BGaN2 in R3m
functional: SCAN
hole mass (harmonic mean over directions): 0.556 m_e

As2In3P in P-3m1
functional: HSE06
remark: doubtful
density of states within about 0.2 eV of the Fermi level: 0.344 states/eV per atom